Simulation summary

* SrAgSn in Imm2, #44: DFT-r2SCAN average DOS within approximately ±0.2 eV of the Fermi level 0.326 states/eV per atom, orientationally averaged unscreened plasma frequency 2.799 eV, bulk resistivity × MFP, directional mean 36.25 10⁻¹⁶ Ω m²